rhombohedral RuAg4 (R-3m, no. 166) by DFT-PBEsol -> elastic constant C13 89.88 GPa, elastic constant C33 229.5 GPa, elastic constant C44 34.95 GPa, largest spin moment on one atom 0.675 μB, Poisson's ratio (Hill average) 0.349, longitudinal speed of sound in a polycrystal 4.401 km/s
FePtNi (I4mm) by DFT-HSE06 (remark: doubtful: it relaxed to a cell whose proportions differ from the given one's by over 8%) -> elastic constant C13 164.4 GPa, elastic constant C33 236.1 GPa, elastic constant C44 115.8 GPa, largest spin moment on one atom 3.535 μB, Poisson's ratio (Hill average) 0.308, longitudinal speed of sound in a polycrystal 4.858 km/s
trigonal Be2CdZnS4 (P3m1, no. 156) by GAM -> elastic constant C13 38.13 GPa, elastic constant C33 159.5 GPa, elastic constant C44 28.19 GPa, Poisson's ratio (Hill average) 0.289, longitudinal speed of sound in a polycrystal 5.624 km/s, transverse speed of sound in a polycrystal 3.061 km/s
tetragonal Li2ZnSnS4 (I-42m, no. 121) by vdW-DF-C09 -> elastic constant C13 35.19 GPa, elastic constant C33 59.18 GPa, elastic constant C44 21.96 GPa, Poisson's ratio (Hill average) 0.322, longitudinal speed of sound in a polycrystal 4.756 km/s, transverse speed of sound in a polycrystal 2.435 km/s
δ-AuSn by DFT-PBEsol -> elastic constant C13 65.83 GPa, elastic constant C33 168.6 GPa, elastic constant C44 28.15 GPa, Poisson's ratio (Hill average) 0.381, longitudinal speed of sound in a polycrystal 3.233 km/s, transverse speed of sound in a polycrystal 1.417 km/s; vs experiment: Poisson's ratio 0.3 (δ, polycrystal, resonance)
rhombohedral SrPtZn2 (R-3m, no. 166) by DFT-PBEsol -> elastic constant C13 24.31 GPa, elastic constant C33 82.24 GPa, elastic constant C44 15.61 GPa, Drude plasma energy (mean over directions) 5.340 eV, Drude plasma energy (in the basal plane) 6.223 eV, Drude plasma energy (along c) 2.846 eV
La2Tl2SSe3 (P3m1) by DFT-PBEsol -> elastic constant C13 28.82 GPa, elastic constant C33 61.12 GPa, elastic constant C44 20.27 GPa, Poisson's ratio (Hill average) 0.300, longitudinal speed of sound in a polycrystal 3.172 km/s, transverse speed of sound in a polycrystal 1.697 km/s
CsNaH2 (R3m) by PBEsol+D4 -> elastic constant C13 3.70 GPa, elastic constant C33 44.56 GPa, elastic constant C44 7.98 GPa, Poisson's ratio (Hill average) 0.267, longitudinal speed of sound in a polycrystal 2.816 km/s, transverse speed of sound in a polycrystal 1.587 km/s